{"compound": "SnAuAgLi", "space_group": "F-43m", "method": "r²SCAN", "electronic DOS in a window of about ±0.2 eV centered on the Fermi energy [states/eV per atom]": 0.224}
{"compound": "Ga3Cd3K2", "space_group": "R3m", "method": "PW91", "electronic DOS in a window of about ±0.2 eV centered on the Fermi energy [states/eV per atom]": 0.434}
{"compound": "PtVTe4", "space_group": "C2/m", "system": "uniaxially strained by -2.25% along [001]", "method": "LDA", "electronic DOS in a window of about ±0.2 eV centered on the Fermi energy [states/eV per atom]": 0.636, "DOS spin polarization near EF [%]": 32.31, "maximum local spin moment [μ_B]": 1.295}
{"compound": "HfN", "space_group": "F-43m", "method": "PBEsol", "electronic DOS in a window of about ±0.2 eV centered on the Fermi energy [states/eV per atom]": 0.317, "mean Fermi speed [10⁵ m/s]": 7.483, "total-energy difference E − E_P63/mmc [meV/atom]": 333.4}
{"compound": "MoWCo4", "space_group": "F-43m", "method": "r²SCAN", "electronic DOS in a window of about ±0.2 eV centered on the Fermi energy [states/eV per atom]": 1.002, "DOS spin polarization near EF [%]": -9.81, "maximum local spin moment [μ_B]": 1.692}
{"compound": "Ni3Co2Fe", "space_group": "P2/m", "system": "+0.5% (001) biaxial strain", "method": "LDA", "electronic DOS in a window of about ±0.2 eV centered on the Fermi energy [states/eV per atom]": 1.101, "DOS spin polarization near EF [%]": -60.84, "maximum local spin moment [μ_B]": 2.405, "total energy per atom referenced to zero strain [meV/atom]": 0.805, "mean in-plane stress σ∥ (positive = tensile) [GPa]": 2.629}
{"compound": "In2Au3", "space_group": "C2/m", "system": "in the unit cell of Au3Cd2", "method": "r²SCAN+rVV10", "electronic DOS in a window of about ±0.2 eV centered on the Fermi energy [states/eV per atom]": 0.356}
{"compound": "bcc Pt", "method": "r²SCAN", "electronic DOS in a window of about ±0.2 eV centered on the Fermi energy [states/eV per atom]": 0.913, "mean Fermi speed [10⁵ m/s]": 7.275}